Computed values

S (sulfur) in P3$_{2}$21, #154 | r2SCAN+D4 | energy of formation: 0.0 eV per atom [experiment: S (monoclinic, P21/c): formation enthalpy = 0.3 kJ/mol, or 0.0031 eV/atom (298 K, calorimetry)]
hexagonal antiperovskite Ba3SbN in P63/mmc | diffusion Monte Carlo on cohesion (with LDA's fixed nodes, against r2SCAN) | correction by diffusion Monte Carlo to the cohesive energy: -0.17 eV per atom
Mn$_{2}$TeCl$_{2}$ in Ibam, #72 | r2SCAN+rVV10 | energy of formation: -1.1 eV per atom
IrZn$_{2}$Sb in Cmc2$_{1}$, #36 | r2SCAN+rVV10 | volume: 17 Å³ per atom
DyPtAu in Pnma, #62 | r²SCAN | volume: 20 Å³ per atom
Cu5FeSc4Ga2O13 in P-6m2 | r2SCAN+U | bulk modulus: 161 GPa
BaPrZnSbO6 in Pc | HSE06 (remark: 4f levels left out) | calculated band gap: 4.0 eV
Ag$_{2}$Pd$_{3}$S$_{4}$ in P2$_{1}$/c, #14 | r²SCAN | density: 6.68 g/cm³ | cohesive energy: 3.64 eV/atom